{"formula": "amorphous indium gallium zinc oxide with an atomic ratio of In:Ga:Zn = 1:4:1", "case": "In atom (neighbours O at 2.03, 2.09, 2.10, 2.19 and 2.29 Å; nearest metal Zn at 3.12 Å; 4.39 Å from the defect) at an O vacancy (charge +1; the missing O was bonded to 3 Ga; nearest metals Ga at 1.8 Å, Ga at 2.4 Å, Ga at 2.8 Å, Ga at 2.9 Å and Ga at 3.1 Å)", "xc": "HSE06 on r2SCAN geometries", "remark": "not checked against measurements; a learned potential made the glass; this method's Ga and In couplings were 30 to 70% too small in two measured radicals; the isotropic part lacks core polarization; this form is never the stable one in HSE06", "isotropic hyperfine constant A_iso of ¹¹⁵In [MHz]": 59.6, "A_min(¹¹⁵In) (hyperfine principal value of smallest magnitude) [MHz]": 56.3, "principal ¹¹⁵In hyperfine coupling constant of intermediate magnitude [MHz]": 56.8, "A_max(¹¹⁵In) (hyperfine principal value of largest magnitude) [MHz]": 65.6}
{"formula": "hydrogenated amorphous silicon carbonitride (SiCN:H) with 39% H (modelled as Si36N22C28H54)", "case": "reaction Si-N + H2O → Si-OH + H-N of one molecule with one Si-N bond, at one 1.72 Å bond picked as typical, with the attacked Si bonded to 4 N, and the leaving N to 3 Si at angles of 120° and 127° to the bond", "xc": "PBE0-D3(BJ) on r2SCAN+rVV10 geometries", "remark": "the glass is a bond-switching model", "calculated supercell bandgap at the Γ point prior to insertion of the molecule [eV]": 5.49, "calculated Eg (supercell, Γ, pre-reaction complex) [eV]": 5.55}
{"formula": "gaseous WCp(CO)2(NO)⁺", "case": "doublet, cation of: dicarbonyl(cyclopentadienyl)(nitrosyl)tungsten", "xc": "ωB97X-D3(BJ)", "Hirshfeld atomic charge of W [e]": 0.35, "Hirshfeld charge on the Cp ligand [e]": 0.35, "net charge on each carbonyl ligand from Hirshfeld population analysis [e]": 0.16, "Hirshfeld charge on the nitrosyl ligand [e]": -0.01, "Hirshfeld atomic spin population of tungsten": 0.75, "Hirshfeld spin population on the Cp ligand": 0.09}
{"formula": "bare rutile SnO2(110)", "case": "ordered monolayer of the thiol C4H10S (R-SH → RS* + H*, R = butyl, H* on a surface anion), 2.33 molecules per nm², 1 per cell", "xc": "BEEF-vdW on rev-vdW-DF2 geometries", "remark": "not checked against measurements; sensitive to the slab's thickness", "per-molecule reaction energy ΔEr (from the uncoated surface and gaseous reactant, ΔEr < 0 favorable) [eV]": -1.80}
{"formula": "gaseous HfF4(NH3)", "xc": "PBE0-D3(BJ)", "μ [D]": 5.55, "energy of the highest occupied molecular orbital [eV]": -10.34, "calculated ΔE_HOMO-LUMO [eV]": 9.41, "zero-point vibrational energy [kJ/mol]": 121.9, "standard-state entropy at 298 K [J/(mol K)]": 393, "harmonic IR peak position of the most intense band [cm-1]": 629}
{"formula": "AlI2(a) → AlI(a) + I(a) on NiAl(110)-Al/Ni", "xc": "rev-vdW-DF2", "Al–I distance in the transition state, breaking bond [Å]": 2.90, "ν‡ (magnitude of the imaginary frequency, fixed slab) [cm-1]": 18, "net QTAIM charge on the adsorbate in the transition state [e]": 0.29, "ZPE correction to Ea,fwd [eV]": -0.01}
{"formula": "aqueous conversion of [Ni(C6H15NO3)(H2O)2]²⁺ (octahedral, triplet, ligand bound by 3 alcohol OH and 1 amine N, protonated at coordinated alcohol O ×3) to [Ni(C6H15NO3)(H2O)3]²⁺ (octahedral, triplet, ligand bound by 2 alcohol OH and 1 amine N, protonated at alcohol O and coordinated alcohol O ×2)", "case": "balanced by liquid water; ligand, in any protonation state: triethanolamine", "xc": "ωB97M-V/SMD//B3LYP-D4 with no outer waters", "remark": "not checked against measurements", "Gibbs energy change under standard-state conditions at 25 °C [kJ/mol]": 9.7}
{"formula": "clean (110) surface of molybdenum", "case": "C atom (bonded to 3 H and C; one of 2 alike) of intact adsorbed AlMe2(OiPr), coverage 0.89 per nm²", "xc": "PBEsol ΔSCF on r2SCAN+rVV10 geometries", "remark": "its lab check passed, but had no case like this; at best metastable, as a reacted form is lower", "C 1s XPS peak position on a Fermi-referenced binding-energy scale calibrated with one measured line [eV]": 284.86}
{"formula": "bare ruthenium(0001)", "case": "reaction Hf(MeCp)2Me(OMe) → C14H19HfO* + H* (by C-H scission; Hf(MeCp)2Me(OMe) = methoxo(methyl)bis(methylcyclopentadienyl)hafnium) at a full inhibitor layer of butanal (bound by butanal → C4H7O* + ½ H2; 3.8 per nm²), less one molecule per cell,, 1.57 nm² cell", "xc": "rev-vdW-DF2//r2SCAN+rVV10", "remark": "not checked against measurements", "transition-state energy referenced to the reactants at infinite separation [eV]": 0.18, "activation energy from the adsorbed state [eV]": 1.10, "change in transition-state energy due to the inhibitor (inhibited − uninhibited, most favorable site on each) [eV]": 1.91, "reaction energy from the separated reactants to the adsorbed products [eV]": -0.37}
{"formula": "amorphous indium gallium zinc oxide with an atomic ratio of In:Ga:Zn = 1:2:1", "case": "O atom (bonded to 2 Ga and 2 Zn at 1.84 to 2.44 Å), defect-free, quenched sample 1", "xc": "DFT-r2SCAN", "remark": "such values missed their lab check; a learned potential made the glass", "¹⁷O quadrupole coupling C_Q (eQV_zz/h) [MHz]": 3.95, "electric field gradient asymmetry parameter": 0.73}
{"formula": "gaseous W(CO)2(PH3)⁺", "case": "doublet, cation of: dicarbonyl(phosphine)tungsten", "xc": "ωB97M-V//ωB97X-D3(BJ)", "remark": "a ground state's spin is unsure", "ΔE_elec (quartet − doublet) [eV]": 0.07}
{"formula": "CH(ads) on HfN(100), mixed Hf–N termination", "case": "1.03 nm² cell", "xc": "rev-vdW-DF2", "remark": "the program warned about an electronic state", "eΦ at an adsorbate coverage of 8.8 per nm² [eV]": 3.70, "mean Bader partial charge summed over each adsorbate, at 8.8 adsorbates per square nanometer [e]": -0.55, "eΦ at an adsorbate coverage of 9.7 per nm² [eV]": 3.74, "mean Bader partial charge summed over each adsorbate, at 9.7 adsorbates per square nanometer [e]": -0.51}
{"formula": "amorphous Si3N4 with 4.3 NH2 and 4.3 NH per nm²", "case": "reaction N-H* + MoCl5 → N-MoCl4* + HCl at a full inhibitor layer of 1,2-ethanedithiol (bound by ethanedithiol + NH2* → C2H5S2* + NH3; 3.4 per nm²), less one molecule per cell,, 1.16 nm² cell", "xc": "rev-vdW-DF2//r2SCAN+rVV10", "remark": "not checked against measurements; its edge-sharing tetrahedra may be unusually reactive; one patch of a glass that a learned potential made; the reference layer relaxed to a lower form; the slab has a lower form", "reaction energy from the separated reactants to the adsorbed products [eV]": -0.28}
{"formula": "Re2Al", "sg": "I4/mmm, tetragonal", "case": "O substituting for Al in an off-center position", "xc": "PBEsol + defect scattering theory", "remark": "not checked against measurements", "Tr(Δρ0)/(3c) (c → 0) [μΩ cm per at.%]": 24.6}
{"formula": "a rearranged form of amorphous InGaZnO4 with OH, after replacing 5.2 OH per nm² by Cl", "case": "1.16 nm² cell", "xc": "RPBE//r2SCAN+rVV10", "remark": "a rebuilt layer, which a real surface needn't reach; one patch of a glass that a learned potential made", "modification-induced vacuum level shift, measured against the potential deep inside the slab [eV]": 1.04}
{"formula": "amorphous SiO2 with 4.1 OH per nm²", "case": "reaction [C2H3O2]* + HfCp(NMe2)3 → NMe2* + [C2H3O2]Hf(C5H5)(NMe2)2 (HfCp(NMe2)3 = (cyclopentadienyl)tris(dimethylamido)hafnium) at a full inhibitor layer of acetic acid (bound by AcOH + OH* → C2H3O2* + H2O; 3.4 per nm²), 1.45 nm² cell", "xc": "r2SCAN+rVV10", "remark": "an unconfirmed saddle; one patch of a glass that a learned potential made; the slab has a lower form", "Bader charge on the reacting Si atom in the transition state [e]": 3.27, "Bader charge on the reacting O atom in the transition state [e]": -1.32, "Bader charge on the reacting Hf atom in the transition state [e]": 2.42, "Bader charge on the reacting N atom in the transition state [e]": -1.46}